First-principles data

formula & space group & case & functional & remark & result \\
\hline
alpha-gallium nitride & - & Be–Al defect pair (BeGa–AlGa), charge 0, Cs symmetry, local vibrational mode: the 5th highest of 8, in a phonon gap & r2SCAN & - & fraction of the mode's kinetic energy on one N atom 1.88 Å from the defect Al atom 0.42; fractional contribution of the defect's beryllium atom to the kinetic energy of the mode 0.17; fractional contribution of the defect's aluminum atom to the kinetic energy of the mode 0.12; fractional contribution to the mode's kinetic energy from the larger contributor of 2 nitrogen atoms 1.72 Å from the defect's beryllium 0.08; fraction of the mode's kinetic energy on an N atom 1.72 Å from the defect's Be (smaller fraction of 2 such atoms) 0.02 \\
2H-molybdenum disulfide & - & H–vacancy defect pair ($\mathrm{H_{i}}$–$\mathrm{Va_{Mo}}$), 2H polytype, at the measured lattice, charge -3, Cs symmetry, local vibrational mode: the 3rd highest of 3, a bend or wag of H across its bond to S & r2SCAN & the structure may be metastable in r2SCAN & fractional contribution of the defect's hydrogen atom to the kinetic energy of the mode 0.95; fraction of the mode's kinetic energy on one S atom 1.35 Å from the defect H atom 0.04; inclination to the c axis of the motion of the hydrogen atom in the defect 89 degrees \\
3C-SiC & F-43m & Al on Si's site next to C on Si's site, 3C polytype, charge -1, Cs symmetry, local vibrational mode: the 2nd highest of 4, mostly of atoms other than the defect's C, in a phonon gap & r2SCAN & - & proportion of the vibrational mode's kinetic energy localised on one carbon atom 1.68 Å from the defect's carbon 0.39; proportion of the vibrational mode's kinetic energy localised on the carbon neighbour with the greater share among the 2 at 1.70 Å from the defect's carbon 0.11; mode KE fraction on a C neighbor at 1.70 Å from the defect C (lower value of 2 such neighbors) 0.11; fractional contribution of the defect's carbon atom to the kinetic energy of the mode 0.06 \\
ZB gallium arsenide & - & vacancy–Si defect pair (VGa–SiGa), charge -2, Cs symmetry, local vibrational mode: the 2nd highest of 3 & r2SCAN & - & fractional contribution of the defect's silicon atom to the kinetic energy of the mode 0.81; fraction of the mode's kinetic energy on one As atom 2.40 Å from the defect Si atom 0.06; fractional contribution to the mode's kinetic energy from the larger contributor of 2 arsenic atoms 2.42 Å from the defect's silicon 0.05; fraction of the mode's kinetic energy on an As atom 2.42 Å from the defect's Si (smaller fraction of 2 such atoms) 0.05; angle between ⟨100⟩ and the displacement of the defect Si atom 8 degrees \\
bixbyite In2O3 & Ia-3 & Ga on In's site next to Si on In's site, charge +1, C1 symmetry, local vibrational mode: the 3rd highest of 4 found about its light atoms & r2SCAN & - & fractional contribution of the defect's silicon atom to the kinetic energy of the mode 0.44; fraction of the mode's kinetic energy on an O atom 1.70 Å from the defect's Si (largest fraction among 3 such atoms) 0.17; fractional contribution to the mode's kinetic energy from the 2nd largest contributor of 3 oxygen atoms 1.70 Å from the defect's silicon 0.15; fraction of the mode's kinetic energy on an O atom 1.70 Å from the defect's Si (3rd largest fraction among 3 such atoms) 0.11; angle between ⟨110⟩ and the displacement of the defect Si atom 20 degrees \\
zinc-blende GaSb & F-43m & Be on Ga's site next to interstitial H, charge 0, C3v symmetry, local vibrational mode: the 3rd highest of 4 & r2SCAN & less sure, as it changed much with one k-point & fractional contribution of the defect's beryllium atom to the kinetic energy of the mode 0.95; kinetic energy fraction of the mode localized on a Sb neighbor at 1.76 Å from the defect H 0.03; angle between ⟨111⟩ and the displacement of the defect Be atom 0 degrees \\
beta-gallium oxide & - & Si–Li defect pair (SiGa–LiGa), charge -1, at a 4-fold site of Ga and a 6-fold site of Ga, C1 symmetry, local vibrational mode: the 4th highest of 4, mostly of atoms other than the defect's Si & r2SCAN & may lie within the host's longitudinal optical band & fraction of the mode's kinetic energy on one O atom 1.67 Å from the defect Si atom 0.40; fraction of the mode's kinetic energy on one O atom 1.66 Å from the defect Si atom 0.19; fractional contribution of the defect's silicon atom to the kinetic energy of the mode 0.09; fraction of the mode's kinetic energy on one O atom 1.65 Å from the defect Si atom 0.07; fraction of the mode's kinetic energy on one O atom 1.61 Å from the defect Si atom 0.06 \\
ordered Hf$_{0.5}$Zr$_{0.5}$O$_2$ & Pc & Sc–N defect pair (ScHf–NO), polar orthorhombic phase, Hf and Zr in alternate (001) planes, charge +3, at a 3-fold site of O, C1 symmetry, local vibrational mode: the highest of 2 & r2SCAN & - & fractional contribution of the defect's nitrogen atom to the kinetic energy of the mode 0.61; fraction of the mode's kinetic energy on one O atom 1.35 Å from the defect N atom 0.23; fraction of the mode's kinetic energy on one O atom 1.37 Å from the defect N atom 0.16 \\
cubic aluminum arsenide & - & H–Be defect pair ($\mathrm{H_{i}}$–$\mathrm{Be_{Al}}$), charge 0, C3v symmetry, local vibrational mode: the 4th highest of 5, 2-fold degenerate, in a phonon gap & r2SCAN & - & fractional contribution of the defect's hydrogen atom to the kinetic energy of the mode 0.32; largest single-atom fractional contribution to the kinetic energy of the mode among 5 nearby aluminum atoms 0.11; normalized kinetic energy distribution (KED) weight of the Al atom contributing 2nd most to the mode out of 5 nearby 0.11; normalised kinetic energy distribution (KED) weight of the Al atom contributing 3rd most to the mode out of 5 nearby 0.11; fraction of the mode's kinetic energy on a nearby Al atom (4th largest contribution among 5 such atoms) 0.04; fraction of the mode's kinetic energy on a nearby Al atom (5th largest contribution among 5 such atoms) 0.03 \\
2H-WS2 & P63/mmc & N on S's site next to Nb on W's site, 2H polytype, at the measured lattice, charge 0, Cs symmetry, local vibrational mode: the 3rd highest of 5 & r2SCAN & - & fractional contribution of the defect's nitrogen atom to the kinetic energy of the mode 0.94; kinetic energy fraction of the mode localized on a Nb neighbor at 2.04 Å from the defect N 0.02; inclination to the c axis of the motion of the nitrogen atom in the defect 75 degrees \\
wurtzite aluminum nitride & - & Y–B defect pair (YAl–BAl), charge -1, Cs symmetry, local vibrational mode: the 2nd highest of 3, mostly of atoms other than the defect's B, in a phonon gap & r2SCAN & - & fractional contribution to the mode's kinetic energy from the larger contributor of 2 nitrogen atoms 1.60 Å from the defect's boron 0.28; fraction of the mode's kinetic energy on one N atom 1.52 Å from the defect B atom 0.13; fraction of the mode's kinetic energy on one Al atom 2.40 Å from the defect B atom 0.10; fraction of the mode's kinetic energy on an N atom 1.60 Å from the defect's B (smaller fraction of 2 such atoms) 0.08; fractional contribution of the defect's boron atom to the kinetic energy of the mode 0.07 \\
sphalerite zinc telluride & - & H–P defect pair ($\mathrm{H_{i}}$–$\mathrm{P_{Te}}$), charge 0, C3v symmetry, local vibrational mode: the 7th highest of 7 found about its light atoms, mostly of atoms other than the defect's H and P, in a phonon gap & r2SCAN & the defect has a further local mode, which wasn't calculated & fraction of the mode's kinetic energy on a nearby Te atom (4th largest contribution among 4 such atoms) 0.03 \\
baddeleyite (zirconia) & - & Si–Ge defect pair (SiZr–GeZr), charge 0, C1 symmetry, local vibrational mode: the highest of 2, mainly a stretch of O-Si & r2SCAN & - & fraction of the mode's kinetic energy on one O atom 1.64 Å from the defect Si atom 0.70; fractional contribution of the defect's silicon atom to the kinetic energy of the mode 0.20; fraction of the mode's kinetic energy on one O atom 1.71 Å from the defect Si atom 0.05 \\
zinc-blende gallium phosphide & F$\bar{4}$3m & O–O defect pair (OP–OP), charge -2, C1 symmetry, local vibrational mode: the 5th highest of 5, in a phonon gap & r2SCAN & the cell may be too small & E$_{kin}$(atom)/E$_{kin}$(mode) for the defect O farther from its nearest Ga 0.28; E$_{kin}$(atom)/E$_{kin}$(mode) for the defect O closer to its nearest Ga 0.21; squared amplitude of the normalised mass-weighted eigenvector on a Ga atom 1.98 Å from the defect O, larger of 2 such values 0.09; squared amplitude of the normalized mass-weighted eigenvector on a P atom close to the defect 0.08; kinetic energy fraction of the mode localized on a Ga neighbor at 1.88 Å from the defect O 0.06; fraction of the mode's kinetic energy on a Ga atom 1.98 Å from the defect's O atom (smaller fraction of 2 such atoms) 0.03 \\
wurtzite zinc oxide & - & substitutional S impurity at the O site (SO), charge 0, C3v symmetry, local vibrational mode: the 2nd highest of 2, mainly a stretch of Zn-S, in a phonon gap & r2SCAN & - & fractional contribution of the defect's sulfur atom to the kinetic energy of the mode 0.65; kinetic energy fraction of the mode localized on a Zn neighbor at 2.25 Å from the defect S 0.14; fraction of the mode's kinetic energy on a Zn atom 2.24 Å from the defect's S atom (largest fraction among 3 such atoms) 0.03; fraction of the mode's kinetic energy on a Zn atom 2.24 Å from the defect's S atom (2nd largest fraction among 3 such atoms) 0.02; fraction of the mode's kinetic energy on a Zn atom 2.24 Å from the defect's S atom (3rd largest fraction among 3 such atoms) 0.02; inclination to the c axis of the motion of the sulfur atom in the defect 1 degrees \\
alpha-quartz germanium dioxide & - & Y–P defect pair (YGe–PGe), charge 0, C1 symmetry, local vibrational mode: the 4th highest of 9, mainly a stretch of O-P & r2SCAN & may lie within the host's longitudinal optical band & fractional contribution to the mode's kinetic energy from the larger contributor of 2 oxygen atoms 1.56 Å from the defect's phosphorus 0.62; fractional contribution of the defect's phosphorus atom to the kinetic energy of the mode 0.14; fraction of the mode's kinetic energy on an O atom 1.56 Å from the defect's P (smaller fraction of 2 such atoms) 0.06; fraction of the mode's kinetic energy on one O atom 1.49 Å from the defect P atom 0.03; fraction of the mode's kinetic energy on one O atom 1.54 Å from the defect P atom 0.03 \\